Calculated properties

HSE06 gives WO₂I₂ (space group P4/mmm) a calculated band gap with SOC of 0.00 eV.
HSE06 predicts that Bi₃TeSe₃ (space group P2₁/m) has a calculated band gap with SOC of 0.00 eV.
r2SCAN gives VCu4Au5 (space group P4/mmm) a calculated band gap with SOC of 0.00 eV.
r2SCAN gives Au6GaSi (space group P-1) a calculated band gap with SOC of 0.00 eV.
r2SCAN predicts that Cu₈AuSe₆ (space group R3̄) has a calculated band gap with SOC of 0.00 eV.
r2SCAN gives Co₄Ir₃ (space group I4/mmm) a calculated band gap with SOC of 0.00 eV.
r2SCAN predicts that TaCrNi (space group Amm2) has a calculated band gap with SOC of 0.00 eV.
r2SCAN+rVV10 gives Y2Sc2BiSb (space group I4mm) a calculated band gap with SOC of 0.00 eV.
r2SCAN predicts that LiLaSn₂ (space group Cmcm) has a calculated band gap with SOC of 0.00 eV.
r2SCAN+rVV10 gives BaAt₃ (space group P2₁/m) a calculated band gap with SOC of 0.00 eV.
HSE06 gives Sr₂PdPtN₂ (space group Pmmm) a calculated band gap with SOC of 0.00 eV.
HSE06 gives Pd₂GaTe₃ (space group P3̄m1) a calculated band gap with SOC of 0.00 eV.
r2SCAN gives V2FePt6 (space group P-62m) a calculated band gap with SOC of 0.00 eV.
r2SCAN gives Sr₃Zn₂Sn₇ (space group Cmmm) a calculated band gap with SOC of 0.00 eV.
HSE06 predicts that Ba₂SnGeSe₅ (space group Cmc2₁) has a calculated band gap with SOC of 0.00 eV.
r2SCAN gives Ca₃Co₄Sn₄ (space group I4̄3m) a calculated band gap with SOC of 0.00 eV.